## bare RuAl(110), surface Al atom (bonded to 6 Ru and 3 Al, and to 2 Si of the adsorbate; level with the adsorbate-free surface's top heavy atom) beside reacted trisilylamine (split into H4NSi3 (on Al and Ru) and 5 × H (on Ru)), coverage 1.00 per nm²
RPBE ΔSCF on r2SCAN+rVV10 geometries results
remark: its lab check passed, but had no case like this; its calibration, in a metal, may not carry over; other products may be lower
core-level Al 2p3/2 binding energy (from the Fermi level, calibrated to one measured line): 72.25 eV

## S + W system (two neutral atoms in free space), lowest-energy electronic solution found
scalar-relativistic r2SCAN results
highest occupied orbital energy (1.2 Å apart): -4.00 eV
highest occupied orbital energy (1.3 Å apart): -4.89 eV
highest occupied orbital energy (1.4 Å apart): -4.86 eV
highest occupied orbital energy (1.5 Å apart): -4.72 eV
highest occupied orbital energy (1.6 Å apart): -4.72 eV
highest occupied orbital energy (1.8 Å apart): -4.95 eV

## monoclinic HfO2(-111) with hydroxyl coverages of 2.3 OH/nm² (terminal) and 2.3 OH/nm² (bridging), reaction O-Hf(OMe)3* + H2O → O-Hf(OH)(OMe)2* + MeOH (co-reactant's ligand exchange; following O-H* + Hf(OMe)4 → O-Hf(OMe)3* + MeOH; the grafted Hf is bonded to two O of the surface), A = 1.31 nm² per surface cell
transition-state theory on RPBE//r2SCAN+rVV10 results
remark: r2SCAN+rVV10 missed its lab check on barriers; the barrier may be largely the molecule's release from another site; the products lie above the transition state
log10 of the rate of crossing the barrier in s⁻¹ (from the gas at 1 Torr, per free site, 300 °C): -1.1
log10 of the rate of crossing the barrier in s⁻¹ (from the gas at 1 Torr, per free site, 400 °C): -0.6
log10 of the rate constant of crossing the barrier in s⁻¹ (from the adsorbed state, 100 °C): 1.8
log10 of the rate constant of crossing the barrier in s⁻¹ (from the adsorbed state, 200 °C): 4.2
log10 of the rate constant of crossing the barrier in s⁻¹ (from the adsorbed state, 300 °C): 5.8
log10 of the rate constant of crossing the barrier in s⁻¹ (from the adsorbed state, 400 °C): 6.9

## cubic PtAl [P213, #198], freestanding 1.03 nm (110) film, 18 atomic planes thick, aluminum outermost on each side, initially 0.65 Å from the aluminum–platinum plane beneath
r²SCAN results
remark: this method missed its lab check on elements' work functions
work function: 4.67 eV